- Cs2TiSe3 in Cmcm, -1% biaxial strain in the (010) plane: HSE06 volume 35.1 Å³ per atom
- Rb2LaBiTe4 in P2/m: PET-MAD-S 1.6 (machine-learned potential) shear modulus (Hill average) 15.40 GPa, Young's modulus (Hill average) 39.11 GPa, Poisson's ratio (Hill average) 0.270, longitudinal speed of sound in a polycrystal 3.023 km/s, transverse speed of sound in a polycrystal 1.697 km/s, elastic Debye temperature 164.5 K
- wurtzite Si0.5Ge0.5 in P63mc, +2.4% biaxial strain in the (0001) plane: PBEsol on HSE06 bands+SOC electron mobility at 300 K (normal to the strained plane) 674.0 cm²/(V s)
- Ti2Pt2TlSb in I-42d: r2SCAN energy of formation -0.74 eV per atom
- KH4WNS4 in I-4: PET-MAD-S 1.6+D3(BJ) (machine-learned potential) bulk modulus 14 GPa
- Mg2Zn3Se3S2 in Cm: PBEsol mean electronic relative permittivity 5.825, long-wavelength refractive index (mean over directions) 2.414
- Cu2InAlSeS3 in P1: PET-MAD-S 1.6 (machine-learned potential) bulk modulus 71 GPa
- AgCuIn in I4mm, -4.5% biaxial strain in the (100) plane, other dimensions held: PET-MAD-S 1.6 (machine-learned potential) energy relative to the unstrained cell 46.35 meV/atom, mean in-plane stress, positive in tension -11.03 GPa
- TaPtAl in I4mm: HSE06 lowest optical phonon at the zone centre (negative if imaginary) 109.0 cm⁻¹
- SnPtS3Se in Cm, +3% uniaxial strain along [001]: r2SCAN+D3(BJ) lattice constant a 13.00 Å, lattice constant b 3.617 Å, lattice constant c 6.475 Å, density 6.062 g/cm³, mean distance to the nearest neighbour 2.456 Å, shortest distance from Sn to its first shell of neighbours 2.562 Å
- K2MnI5Br in I4mm, on the lattice of Rb2MnI5Br: r2SCAN net moment 0.34 μB per atom
- AgIn2BiS2 in I-4m2: HSE06 computed band gap 0.00 eV